Calculated properties

formula	system	method	remark	result
clean Si(001)-2×1, strained by −1.5% in its plane	reaction AsH3(g) → AsH2* + H* (dissociative adsorption) at the two atoms of one dimer (bare Si and bare Si), 2.29 nm² cell	r2SCAN+rVV10	-	zero-point correction to the activation barrier (from the adsorbed state) -0.08 eV; zero-point correction to the transition-state energy (relative to the separated reactants) -0.01 eV; zero-point correction to the adsorption energy before reaction 0.07 eV; zero-point correction to the reaction energy (from the separated reactants to the product) 0.07 eV
α-cristobalite SiO2(101) terminated by 4.9 non-geminal single silanol groups per nm²	reaction O-Mo(NtBu)2(NMe2)* + H → O-Mo(NtBu)2* + HNMe2 (ligand's removal by a hydrogen atom; following O-H* + Mo(NtBu)2(NMe2)2 → O-Mo(NtBu)2(NMe2)* + HNMe2; the grafted Mo is bonded to one O of the surface), 1.63 nm² surface cell	r2SCAN+rVV10	the surface has already gained unpaired spins	zero-point correction to the activation barrier (from the adsorbed state) -0.02 eV; zero-point correction to the adsorption energy before reaction 0.17 eV
bare silicon (001) wafer surface, 2×1 reconstructed	reaction SnH4(g) → SnH3* + H* (dissociative adsorption; SnH3 goes to the Ge atom and H to the Si atom) at the two atoms of one dimer (bare Si and bare Ge), 2.36 nm² surface cell	r2SCAN+rVV10	-	zero-point correction to the activation barrier (from the adsorbed state) -0.01 eV; zero-point correction to the transition-state energy (relative to the separated reactants) 0.04 eV; zero-point correction to the adsorption energy before reaction 0.05 eV; zero-point correction to the reaction energy (from the separated reactants to the product) 0.07 eV